DFT results

* orthorhombic MoO3(100)/tetragonal LaOF(101) heterojunction: r²SCAN+rVV10 with HSE06 band edges valence band offset E_v(MoO3) − E_v(LaOF) -2.68 eV, conduction band offset E_c(MoO3) − E_c(LaOF) -5.87 eV
* monoclinic ScTaO4(010)/rhombohedral Al2O3(01-12) heterojunction: r²SCAN+rVV10 with HSE06 band edges valence band offset E_v(ScTaO4) − E_v(Al2O3) -0.472 eV, conduction band offset E_c(ScTaO4) − E_c(Al2O3) -2.88 eV